DFT results

| Compound | Space group | System | Functional | Remark | Result | experiment |
|---|---|---|---|---|---|---|
| Cs3InF4 | R3m | - | PBE0 | - | computed E_gap 4.81 eV | - |
| Nb₁₀Sn₇ | P3̄1m | - | r2SCAN | - | cell volume per atom 19.6 A^3/atom | - |
| LiNbO3-type zinc metastannate | R3c | - | PBE0 | - | computed lowest direct bandgap 3.853 eV | band gap = 3.4 eV |
| HfPdCuIn | F4̄3m | - | r2SCAN | - | bulk modulus B0 152 GPa | - |
| m-hafnium oxide | - | strained +1.5% in shear between [010] and [001] | rSCAN | - | electron effective mass 1.46 m_0 | - |
| V2S5 | P21/m | - | HSE06+D3(BJ) | doubtful | computed E_gap 0.40 eV | - |
| In₄Al₂P₅As | P3m1 | - | SevenNet-0+D3(BJ) (machine-learned potential) | - | cell volume per atom 24.1 A^3/atom | - |
| HfFe4Pd | F-43m | - | HSE06 | - | computed E_gap 0.00 eV | - |